Calculated properties

hexagonal Ta$_{2}$AlC(0001) on top of β-ZrMo$_{2}$O$_{8}$(001) by r2SCAN+rVV10 => smallest cross-interface atomic separation 2.00 Å, interfacial dipole energy -0.05 eV